Computed values

Compound & System & Functional & Remark & Quadrupole coupling C_Q of ¹¹⁵In [MHz] \\
\hline
amorphous InGaZnO4 quenched at 270 K/ps & In atom (bonded to 6 O; to 5 O without the defect; 3.25 Å from the defect) at interstitial H (charge +1; as a hydroxyl; nearest metals Ga at 2.4 Å, Zn at 2.4 Å, Zn at 2.6 Å, Zn at 2.9 Å and Zn at 3.2 Å) & HSE06 on r2SCAN geometries & such values missed their lab check, which had only other elements; a learned potential made the glass & 164 \\